{"compound": "Th2SeS5", "space_group": "Pm", "method": "r2SCAN+D3(BJ)", "average distance between each Se atom and its closest neighbour [angstrom]": 2.237, "average distance between each S atom and its closest neighbour [angstrom]": 2.429}
{"compound": "VTi3O8", "space_group": "No. 12", "method": "AM05", "largest on-site spin moment [μ_B]": 0.817}
{"compound": "ordered Hf0.5Zr0.5O2(010)", "space_group": "No. 11", "system": "7.1 Å thick film", "method": "PET-MAD-S 1.6 (machine-learned potential)", "surface energy γ [J/m^2]": 1.23}
{"compound": "ordered Ga0.5Al0.5As(11-20)", "space_group": "No. 156", "system": "10.1 Å thick film", "method": "HSE06@PBE", "calculated E_gap [eV]": 1.94}
{"compound": "ordered Cd0.8Hg0.2Se", "space_group": "No. 44", "method": "r2SCAN", "E_f [eV atom⁻¹]": -0.65}
{"compound": "WCrSi4", "space_group": "C2/m", "system": "(110) surface, 11.6 Å film", "method": "MACE-MPA-0 (machine-learned potential)", "surface energy γ [J/m^2]": 2.00}
{"compound": "Pt2GeSi", "space_group": "Pmn21", "system": "(100) surface, 5.4 Å film", "method": "PW91", "remark": "doubtful: it includes the strain energy of another functional's geometry", "surface energy γ [J/m^2]": 1.32}
{"compound": "rutile titanium dioxide(100)", "space_group": "No. 136", "system": "6.9 Å thick film", "measured": "TiO2 (rutile, P42/mnm): mean surface energy = 2.2 J/m² (anhydrous surface)", "method": "rSCAN", "remark": "doubtful: it includes the strain energy of another functional's geometry", "surface energy γ [J/m^2]": 1.04}
{"compound": "InGaO3", "space_group": "R-3", "system": "(0001) surface, 18.8 Å film", "measured": "bulk InGaO3 (β-Ga2O3 type, C2/m): band gap = 3.3 eV (approximate)", "method": "HSE06@PBE", "calculated lowest direct bandgap [eV]": 3.265}
{"compound": "ordered Si0.5Ge0.25Sn0.25", "space_group": "No. 156", "method": "HSEsol", "calculated lowest direct bandgap [eV]": 0.326}
{"compound": "Al4NiTi(010)", "space_group": "No. 38", "system": "7.8 Å thick film", "method": "PBEsol", "WF [eV]": 4.27}
{"compound": "hexagonal hafnium diboride", "method": "PBEsol", "electronic density of states near the Fermi level (within about 0.4 eV) [states/eV per atom]": 0.083}
{"compound": "HfZrGe2O8", "space_group": "I-4m2", "system": "Al substituting for Ge (site 1 of 2), 1 in 6", "method": "PBEsol", "lattice parameter along the a axis [angstrom]": 6.697, "cell parameter along the c axis [angstrom]": 6.282, "mean distance between the dopant and its 4 nearest neighbours [angstrom]": 1.757, "change in average atomic volume [%]": -0.102}
{"compound": "zinc-blende HgSe", "space_group": "F-43m", "system": "(110) surface, 13.1 Å film", "method": "WC", "CBM depth below vacuum [eV]": 4.89}
{"compound": "Mg2Cd2HgSSe4", "space_group": "Pm", "method": "PET-OMAD-S (machine-learned potential)", "bulk modulus B_0 [GPa]": 50}
{"compound": "ordered Sb2Se2.5S0.5", "system": "nanosheet", "method": "HSEsol", "ionization potential (IP) [eV]": 6.11}
{"compound": "Ge2MoCrTe6", "space_group": "No. 146", "system": "nanosheet, 1 ML", "method": "PBE", "CBM depth below vacuum [eV]": 4.79}
{"compound": "Zn2Ru3FeGe2", "space_group": "No. 107", "method": "PET-OMat-S (machine-learned potential)", "bulk modulus B_0 [GPa]": 155}
{"compound": "germanium", "space_group": "No. 63", "method": "PBE", "calculated lowest direct bandgap [eV]": 0.264}
{"compound": "C40 TaSi2", "space_group": "P6422", "system": "(0001) surface, 6.6 Å film", "measured": "TaSi2 (P6222): work function = 4.71 eV (298 K)", "method": "PBE", "WF [eV]": 4.37}
{"compound": "In4Al4As3PBi4", "space_group": "No. 44", "method": "PET-OMat-S (machine-learned potential)", "G_VRH [GPa]": 20.22, "Hill-averaged Young's modulus [GPa]": 52.57, "highest Gamma-point phonon wavenumber of the calculated cell [cm-1]": 326.4, "excess enthalpy over a mechanical mixture of Pmm2 InAlAsBi and Pmm2 InAlPBi [meV/atom]": 1.057}
{"compound": "Ge9Si5", "space_group": "No. 8", "system": "neutral silicon antisite on the germanium site (site 7 of 9), supercell size: 42 atoms", "method": "PBEsol", "average outward relaxation of the first-neighbor shell around the defect [angstrom]": -0.035, "largest displacement magnitude among host-lattice atoms [angstrom]": 0.036}
{"compound": "Ta3Nb2VN6", "space_group": "P31m", "method": "TPSS", "remark": "doubtful: it includes the strain energy of another functional's geometry", "excess enthalpy over a mechanical mixture of P31m TaNbN2 and P31m TaVN2 [meV/atom]": -2.308}
{"compound": "2H-CuInO2", "space_group": "P63/mmc", "system": "neutral H interstitial, 32-atom cell", "method": "PBEsol", "largest displacement magnitude among host-lattice atoms [angstrom]": 0.176}
{"compound": "L12 Ni3Pt", "space_group": "Pm-3m", "system": "(111) surface, 8.3 Å film", "method": "PBEsol", "total magnetic moment per atom [μ_B/atom]": 0.63}
{"compound": "Co3Fe2", "space_group": "No. 139", "method": "PBE", "lattice parameter along the a axis [angstrom]": 2.832, "cell parameter along the c axis [angstrom]": 14.17, "density [g/cm³]": 8.431, "average nearest-neighbor distance [angstrom]": 2.431, "minimum distance between any two atoms [angstrom]": 2.423}
{"compound": "aluminum nitride(10-10)", "system": "8.1 Å thick film", "measured": "AlN (P63mc): ionisation energy = 9.5 eV (air-exposed epitaxial film, unchanged after sputter and anneal, synchrotron ARUPS)", "method": "PBE", "ionization potential (IP) [eV]": 5.74}
{"compound": "ReO3-type tungsten trioxide", "system": "nitrogen on the oxygen site, N doping level: 16.7%", "method": "LDA (VWN)", "remark": "doubtful: the moment doesn't fit the electron count, so bands are partly filled on this k-mesh", "total magnetization of the cell [μ_B]": 0.889, "largest on-site spin moment [μ_B]": 0.396}
{"compound": "ordered Sn0.2Si0.8C", "space_group": "No. 160", "system": "gallium on the silicon site (site 2 of 4), on 1 of 12 sublattice sites", "method": "PBEsol", "remark": "doubtful", "calculated widest gap in the density of states around E_F [eV]": 1.114}
{"compound": "Fe2P-type barium chloride(10-10)", "system": "6.9 Å thick film", "method": "PBEsol", "ionization potential (IP) [eV]": 7.53}
{"compound": "MgZnO2", "space_group": "P3m1", "system": "In substituting for Mg, under -1.5% of biaxial strain in the (0001) plane, 1 in 9", "method": "PBEsol", "lattice parameter along the a axis [angstrom]": 3.218, "cell parameter along the c axis [angstrom]": 5.304, "mean distance between the dopant and its 4 nearest neighbours [angstrom]": 2.087, "change in average atomic volume [%]": 1.732}
{"compound": "Si2GeO6", "space_group": "No. 5", "system": "neutral hydrogen interstitial, supercell size: 36 atoms", "method": "PBEsol", "largest displacement magnitude among host-lattice atoms [angstrom]": 0.552}